Simulation summary

HSE06 gives As18MgSi4 (Pbam) a computed bandgap of 0.00 eV.

r2SCAN predicts that the (10-10) facet of scandium nickel silicide (ScNi4Si) (P6_3/mmc) (non-spin-polarized) has a specific surface energy of 1.97 J m⁻².

r2SCAN+rVV10 gives barium bismuth scandium oxide (Ba2BiScO6) (Fm-3m) a computed bandgap of 2.46 eV.

r2SCAN gives niobium oxide (Nb15O37) (Fmmm) a volume of 14.1 Å3/atom.

BEEF-vdW gives the Ni-Pt-Zn compound Ni5PtZn2 (I4/mmm) a computed bandgap of 0.00 eV.

r2SCAN+rVV10 gives Ga2SiTe (P-4m2) a volume of 25.4 Å3/atom.

r2SCAN predicts that Hf5Hg3N3 (P63mc) has a formation energy per atom of -1.09 eV per atom.

r2SCAN predicts that the (130) facet of cesium thallium zirconium fluoride (CsTlZrF8) (C2/c) has a specific surface energy of 0.20 J m⁻².

r2SCAN gives the (130) facet of silver cadmium oxide (Ag15Cd4O20) (P4/m) (remark: perhaps lowered by a distortion) a specific surface energy of 0.53 J m⁻².

r2SCAN+rVV10 predicts that LiBaMgGaSiN4 (P42) has a density ρ of 4.78 g/cm3, an energy relative to competing phases of 30 meV atom⁻¹ and an E_coh of 4.69 eV per atom.

r2SCAN predicts that PdAg2F (R3m) has a formation energy per atom of -0.60 eV per atom.

r2SCAN predicts that strontium cerium zirconium oxide (Sr2CeZrO6) (P2_1/c) has a formation energy per atom of -3.50 eV per atom.